Lu6Mn23 (Fm-3m): calculated and measured properties

Net moment
- calculated, r²SCAN: 1.193 μB/atom
- expt.: 0.317 μB (saturation moment per atom)